DFT results

According to PET-OMat-S (machine-learned potential), Re3Mn3In2C2 [P4mm, tetragonal] (remark: not the ground state) has a volume of 13.6 Å³/atom.